Simulation summary

α-cristobalite SiO2(101) slab bearing 4.9 single silanols (≡Si-OH) per square nanometer of surface, band of the Mo-O stretch of OH bonded to Mo (one mode per cell) at the reacting site before the step O-MoCl3(OH)* + H2O → O-MoCl2(OH)2* + HCl (earlier: MoCl5 binds at O-H and loses Cl as HCl, then H2O replaces the grafted group's Cl with OH, releasing HCl), cell covering 1.6 square nanometres
functional: rev-vdW-DF2
remark: such values missed their lab check in r2SCAN+rVV10; less sure, as it couples to atoms that were held
vibrational frequency in the harmonic approximation: 703 cm-1